With r2SCAN+U with independent particles and r2SCAN+U's gap, where absorption reaches 1 per μm, we obtain for NiO (space group Fm-3m) (remark: by direct transitions alone, 0.42 eV above the indirect gap) a photon energy at which the absorption coefficient reaches 1 μm⁻¹ of 3.86 eV. Calculations on rhombohedral SbSiTe3 (space group R-3) with r2SCAN with independent particles and HSE06's gap, where absorption reaches 1 per μm (remark: by direct transitions alone, 0.34 eV above the indirect gap) yield a photon energy at which the absorption coefficient reaches 1 μm⁻¹ of 1.48 eV. Calculations on Ca2V3O8 (space group C2/m) with r2SCAN+U with independent particles and r2SCAN+U's gap, where absorption reaches 1 per μm (remark: by direct transitions alone, 0.45 eV above the indirect gap) yield a photon energy at which the absorption coefficient reaches 1 μm⁻¹ of 1.41 eV. With r2SCAN with independent particles and HSE06's gap, where absorption reaches 1 per μm, we obtain for monoclinic Sc2Ti2O7 (space group C2/m) (gap: HSE06, wavelength: 589, thickness: 500) (remark: by direct transitions alone, 0.16 eV above the indirect gap) a photon energy at which the absorption coefficient reaches 1 μm⁻¹ of 5.67 eV. With r2SCAN with independent particles and G0W0's gap, where absorption reaches 1 per μm, we obtain for Cd4BeSe5 (space group I-4) a photon energy at which the absorption coefficient reaches 1 μm⁻¹ of 2.25 eV. Calculations on tetragonal Cu2BeSiTe4 (space group I-42m) with r2SCAN with independent particles and HSE06's gap, where absorption reaches 1 per μm (remark: by direct transitions alone, 0.35 eV above the indirect gap) yield a photon energy at which the absorption coefficient reaches 1 μm⁻¹ of 1.26 eV. Calculations on LiBiSiO4 (space group Pnma) with r2SCAN with independent particles and HSE06's gap, where absorption reaches 1 per μm (remark: by direct transitions alone, 0.44 eV above the indirect gap) yield a photon energy at which the absorption coefficient reaches 1 μm⁻¹ of 5.13 eV. With r2SCAN+U with independent particles and HSE06's gap, where absorption reaches 1 per μm, we obtain for Ba2NiUO6 (space group Fm-3m) (gap: HSE06, wavelength: 218, thickness: 500) (remark: 0.94 eV above the gap) a photon energy at which the absorption coefficient reaches 1 μm⁻¹ of 4.19 eV.